First-principles data

## monoclinic HfO2 in P21/c, N on O's site next to Nb on Hf's site, charge -1, spin 1/2, on the O site with 4 Hf at a mean 2.20 Å, about C1 symmetry, nucleus: Nb with 6 O at 2.05 to 2.26 Å and 1 N at 2.12 Å, part of the defect and with the most spin
PBEsol on HSE06 geometries results
spin-up minus spin-down electron count in the atom's Voronoi cell: 0.652 electrons